First-principles data

(010) 180° domain wall in orthorhombic Pca21 HfO₂, half-cell-shifted polar layers with the tetragonal pattern kept, +2% in-plane biaxial strain, plane ⊥ polar axis
functional: HSE06 on r2SCAN+rVV10 geometries
remark: not checked against measurements
domain-wall energy: 185.4 mJ/m²
barrier for the whole wall to move one step, with oxygen staying in its cation tetrahedron: 50.8 mJ/m²

(100) 180° domain wall in orthorhombic Pca21 ZrO₂, biaxially strained by +1% across the polar direction, tetragonal pattern kept, polar layers in register
functional: HSE06 on r2SCAN+rVV10 geometries
remark: not checked against measurements
domain-wall energy: 141.6 mJ/m²
barrier for the whole wall to move one step, with oxygen staying in its cation tetrahedron: 80.0 mJ/m²